BaO<sub>8</sub>Sc<sub>4</sub>Sr [F-43m] was studied in SCAN (remark: doubtful: it includes the strain energy of another functional's geometry), where its E<sub>f</sub> equals -3.61 eV/atom.

Ag2CoSnS4 [I-4] was studied in mBEEF (remark: doubtful: it includes the strain energy of another functional's geometry), where its E<sub>f</sub> equals -0.33 eV/atom.

CaLa<sub>3</sub>Pt<sub>2</sub>Si<sub>2</sub> [P-1] was studied in vdW-DF3-opt1 (remark: doubtful: it includes the strain energy of another functional's geometry), where its E<sub>f</sub> equals -0.88 eV/atom.

N<sub>2</sub>O<sub>6</sub>SbSr<sub>4</sub>Ta [Amm2] was studied in SevenNet-0+D3(BJ) (machine-learned potential), where its E<sub>f</sub> equals -2.32 eV/atom.

Within PET-OMat-S (machine-learned potential), Li<sub>4</sub>Sc<sub>3</sub>Si<sub>4</sub> [Immm] is found to have an E<sub>f</sub> of -0.47 eV/atom.

TaZrCoSi2 [C2/m] was studied in r2SCAN, where its E<sub>f</sub> equals -0.75 eV/atom.

Within PBEsol, Ag<sub>2</sub>CdGeS<sub>3</sub>Te [P1] is found to have an E<sub>f</sub> of -0.27 eV/atom.

PbRe<sub>3</sub> [P4mm] was studied in r2SCAN, where its E<sub>f</sub> equals 0.98 eV/atom.

Au3RuF7 [Imm2] was studied in LDA (remark: doubtful: it includes the strain energy of another functional's geometry), where its E<sub>f</sub> equals -1.06 eV/atom.

C<sub>2</sub>H<sub>8</sub>BrN [C2/m] was studied in N12 (remark: doubtful: it includes the strain energy of another functional's geometry), where its E<sub>f</sub> equals -0.31 eV/atom.

Within PET-OMat-S (machine-learned potential), Al<sub>9</sub>Co<sub>2</sub>Sr [P6/mmm] is found to have an E<sub>f</sub> of -0.40 eV/atom.

Within SOGGA, BiNa<sub>2</sub>O<sub>6</sub>Ta [R3] (remark: doubtful: it includes the strain energy of another functional's geometry) is found to have an E<sub>f</sub> of -1.89 eV/atom.

Within LDA, AgAuIn<sub>2</sub>S<sub>4</sub> [P222<sub>1</sub>] (remark: doubtful: it includes the strain energy of another functional's geometry) is found to have an E<sub>f</sub> of -0.46 eV/atom.

Within r2SCAN+rVV10, CdLiPtV [F-43m] is found to have an E<sub>f</sub> of -0.22 eV/atom.

Within optPBE-vdW, AgNb<sub>2</sub> [P4/nmm] is found to have an E<sub>f</sub> of 0.13 eV/atom.

IrSn [P2<sub>1</sub>/c] was studied in r2SCAN, where its E<sub>f</sub> equals -0.06 eV/atom.